PtAsP (space group P213), (100) surface, ending in AsP over Pt, from the bulk band edges | HSE06 | ionisation energy: 5.7 eV
BaHfTe3 (space group Pnma), (101) surface, outermost layer a half-occupied layer of Te, subsurface Ba, from the bulk band edges | HSE06 | ionisation energy: 4.7 eV
Ba3Lu4O9 (space group R32), (01-12) surface, ending in BaO over O, from the bulk band edges | HSE06 | ionisation energy: 4.9 eV
barytocalcite BaCa(CO3)2, (10-1) surface, outermost layer O, subsurface BaCO, from the bulk band edges | r²SCAN | ionisation energy: 5.8 eV
Ag2MnCr2Se6 (space group C2/m), (13-1) surface, outermost layer AgSe3, subsurface MnCr2, from the bulk band edges | r²SCAN | ionisation energy: 5.3 eV
CaMoO4 (space group C2/m), (010) surface, outermost layer 2 O (out of 6 O), subsurface Ca, a half-occupied layer of Mo, 4 O (out of 6 O) and Ca2Mo2O4, from the bulk band edges | r²SCAN | ionisation energy: 7.1 eV
CuIrSiS4 (space group Imma), (011) surface, ending in half a plane of Ir over Cu, from the bulk band edges | r²SCAN | ionisation energy: 4.9 eV
DyPS4 (space group I41/acd), (213) surface, outermost layer S (out of PS), subsurface 2 S, S, 2 S, 2 Dy, P (out of PS) and P3S3, from the bulk band edges | HSE06 (remark: 4f levels left out) | ionisation energy: 7.2 eV